Simulation summary

Q: What does DFT-HSE06 give for K2LaYS4 (P2/m)?
A: The computed smallest direct gap is 3.34 eV and the computed E_g (with SOC) is 3.29 eV.

Task: estimate the DFT-r2SCAN result for La3Nb2N5Se2 (I4/mmm).
Answer: V/N 17 Å³/atom

Q: What does DFT-r2SCAN give for CeRu2P2 (I4/mmm)?
A: The V_zz(Ru) is 0.06 ×10²¹ V/m², the asymmetry parameter of the electric field gradient at Ru is 0.00, the abs(C_Q) for Ru is 0.617 MHz, the highest nuclear quadrupole resonance frequency of ruthenium is 0.185 MHz, the V_zz(P) is 4.94 ×10²¹ V/m² and the asymmetry parameter of the electric field gradient at P is 0.00.

Q: What does DFT-r2SCAN give for AuSc6O12 (R-3)?
A: The plasma frequency ω_p is 0.81 eV, the Fermi-surface rms average of v_F is 0.82 ×10⁵ m/s, the bulk resistivity × electron mean free path is 67.3 ×10⁻¹⁶ Ω m², the min. plasma freq. is 0.64 eV, the largest principal plasma frequency is 0.88 eV and the figure of merit ρλ along the optimal transport axis is 58.0 ×10⁻¹⁶ Ω m².

Q: What does DFT-r2SCAN give for Ti2Mn2IrPtAl2 (P-4m2)?
A: The average partial charge on titanium by Bader partitioning is 1.42 e, the average partial charge on manganese by Bader partitioning is -0.20 e, the average partial charge on iridium by Bader partitioning is -3.21 e, the average partial charge on platinum by Bader partitioning is -2.82 e and the average partial charge on aluminum by Bader partitioning is 1.79 e.

Q: What does DFT-r2SCAN give for CoIrAl2 (P4/mmm)?
A: The mean Bader atomic volume of cobalt is 16.1 Å³, the mean Bader atomic volume of iridium is 25.1 Å³ and the mean Bader atomic volume of aluminum is 4.7 Å³.

Task: estimate the DFT-r2SCAN result for KFeRhSe3 (P-1).
Answer: electron band mass 1.70 m_e

Task: estimate the DFT-r2SCAN result for La2ZrAg (P4/mmm).
Answer: plasma frequency ω_p 3.41 eV, Fermi-surface rms average of v_F 3.73 ×10⁵ m/s, bulk resistivity × electron mean free path 16.9 ×10⁻¹⁶ Ω m², min. plasma freq. 3.09 eV, largest principal plasma frequency 3.56 eV and figure of merit ρλ along the optimal transport axis 15.2 ×10⁻¹⁶ Ω m²

Task: estimate the DFT-r2SCAN result for CsCl-type YbAg.
Answer: mean Bader atomic volume of ytterbium 17.9 Å³ and mean Bader atomic volume of silver 29.4 Å³

Q: What does DFT-r2SCAN give for RbNaSnO3 (C2/c)?
A: The splitting of the top two valence bands is 0.00 eV.

Task: estimate the r2SCAN+rVV10 result for Sb4As3 (R-3m).
Answer: mean Bader atomic volume of antimony 27.8 Å³ and mean Bader atomic volume of arsenic 25.2 Å³

Q: What does r2SCAN+U give for Li4Ni3Co3O12 (P-1)?
A: The net spin moment is 0.0 μ_B/atom.

Q: What does DFT-r2SCAN give for Pt2Zn3 (Fdd2)?
A: The width of the hyperbolic region is 0.00 eV and the ⟨ε_2^inter⟩ (800–2500 nm) is 33.

Q: What does DFT-r2SCAN give for Y6As2P3S (C2/m) (remark: metallic, and in good metals electrons carry most of the heat)?
A: The bulk/shear modulus ratio is 1.41, the longitudinal wave speed c_L is 5.99 km/s, the transverse wave speed c_T is 3.61 km/s, the average acoustic velocity is 4.00 km/s, the Debye temperature θ_D is 417 K and the minimum phonon thermal conductivity is 0.90 W m⁻¹ K⁻¹.

Task: estimate the r2SCAN+rVV10 result for RaCm2Si2S8 (Cc).
Answer: size of the spin moment μ_S per curium atom with spin-orbit interaction included 6.55 μ_B and total spin magnetization with SOC 13.67 μB per formula unit

Task: estimate the DFT-r2SCAN result for CaPd4Zn2Al (R-3m).
Answer: real part of the dielectric function at 633 nm -7.7 and ε″(633 nm) 11